Within r2SCAN meta-GGA, Br2Cl3Cs2HfI in Fmm2, #42 is found to have a density of 4.232 g/cm³, a mean distance to the nearest neighbour of 2.837 Å, a lattice constant a of 10.90 Å, a lattice constant b of 11.08 Å, a lattice constant c of 10.88 Å and a mean distance from Br to its nearest neighbour of 2.618 Å. Within DFT (PBEsol), Co12Ta3Ti in Immm, #71 is found to have a density of 11.56 g/cm³, a mean distance to the nearest neighbour of 2.520 Å, a lattice constant a of 5.071 Å, a lattice constant b of 7.253 Å, a lattice constant c of 10.14 Å and a mean distance from Ti to its 12 nearest neighbours of 2.530 Å. Mg8N4H3F in R-3m was studied in HSE06 hybrid DFT, where its density equals 2.559 g/cm³, its mean distance to the nearest neighbour equals 2.162 Å, its lattice constant a equals 6.299 Å, its lattice constant c equals 15.43 Å, its mean distance from F to its 6 nearest neighbours equals 2.382 Å and its mean distance from H to its 6 nearest neighbours equals 2.386 Å. AlSSe3Ta in C2/m, #12 was studied in r2SCAN+D3(BJ), where its density equals 5.878 g/cm³, its mean distance to the nearest neighbour equals 2.485 Å, its lattice constant a equals 12.48 Å, its lattice constant b equals 7.006 Å, its lattice constant c equals 7.440 Å and its β of the conventional cell equals 124.1 °. IrMoRe2Ta4 in Pmmm, #47 was studied in r2SCAN meta-GGA, where its density equals 17.66 g/cm³, its mean distance to the nearest neighbour equals 2.737 Å, its lattice constant a equals 3.230 Å, its lattice constant b equals 4.495 Å, its lattice constant c equals 8.965 Å and its mean distance from Mo to its 8 nearest neighbours equals 2.750 Å. Within DFT (PBEsol), Cu2Hf2PdScZn3 in Amm2, #38 is found to have a density of 9.682 g/cm³, a mean distance to the nearest neighbour of 2.610 Å and a mean distance from Sc to its 13 nearest neighbours of 2.917 Å. Within HSE06+D3, Cl8F3HLa4 in Imm2, #44 is found to have a density of 3.846 g/cm³, a mean distance to the nearest neighbour of 2.659 Å, a lattice constant a of 4.125 Å, a lattice constant b of 26.20 Å, a lattice constant c of 7.169 Å and a mean distance from H to its 3 nearest neighbours of 2.368 Å. Within r2SCAN meta-GGA, Ce4CuIn2Pt3 in Amm2, #38 is found to have a density of 10.50 g/cm³, a mean distance to the nearest neighbour of 2.864 Å, a lattice constant a of 3.759 Å, a lattice constant b of 11.03 Å, a lattice constant c of 10.98 Å and a mean distance from Pt to its 9 nearest neighbours of 2.981 Å. BaO6SrTiZr in F-43m, #216 was studied in DFT (PBEsol), where its density equals 5.777 g/cm³, its mean distance to the nearest neighbour equals 2.154 Å, its lattice constant a equals 8.087 Å, its mean distance from Ba to its 12 nearest neighbours equals 2.860 Å and its mean distance from Sr to its 12 nearest neighbours equals 2.860 Å. Within r2SCAN meta-GGA, Mg2Y2Pd8Sn3Pb in Cm is found to have a density of 9.270 g/cm³, a mean distance to the nearest neighbour of 2.759 Å, a lattice constant a of 15.78 Å, a lattice constant b of 4.670 Å, a lattice constant c of 8.098 Å and a β of the conventional cell of 99.85 °. Within r2SCAN meta-GGA, Ru6Ta3Mo3Ni4 in Fmm2 is found to have a density of 12.39 g/cm³, a mean distance to the nearest neighbour of 2.608 Å, a lattice constant a of 7.521 Å, a lattice constant b of 7.652 Å, a lattice constant c of 15.57 Å and a mean distance from Mo to its 12 nearest neighbours of 2.753 Å. HfIr3Sc2Ti in Cm, #8 was studied in r2SCAN meta-GGA, where its density equals 11.59 g/cm³, its mean distance to the nearest neighbour equals 2.720 Å, its mean distance from Hf to its 7 nearest neighbours equals 2.727 Å and its mean distance from Ti to its 7 nearest neighbours equals 2.717 Å. Within DFT (PBEsol), NaZn2InS4 in Cm is found to have a density of 3.716 g/cm³, a mean distance to the nearest neighbour of 2.370 Å, a lattice constant a of 14.63 Å, a lattice constant b of 3.931 Å, a lattice constant c of 6.801 Å and a β of the conventional cell of 114.9 °. Within r2SCAN+D3(BJ), AlGa3I4S4 in Cm, #8 is found to have a density of 4.086 g/cm³, a mean distance to the nearest neighbour of 2.356 Å, a lattice constant a of 10.29 Å, a lattice constant b of 7.635 Å, a lattice constant c of 9.022 Å and a β of the conventional cell of 90.20 °. Within r2SCAN meta-GGA, Y2Pd3Pt3Si in P1 is found to have a density of 11.66 g/cm³, a mean distance to the nearest neighbour of 2.497 Å, a lattice constant a of 5.650 Å, a lattice constant b of 5.673 Å, a lattice constant c of 6.533 Å and a mean distance from Pt to its nearest neighbour of 2.369 Å. Within HSE06 hybrid DFT, CdSe4Zn3 in Amm2, #38 is found to have a density of 5.022 g/cm³, a mean distance to the nearest neighbour of 2.480 Å, a lattice constant a of 4.114 Å, a lattice constant b of 9.885 Å, a lattice constant c of 10.15 Å and a mean distance from Zn to its 4 nearest neighbours of 2.488 Å.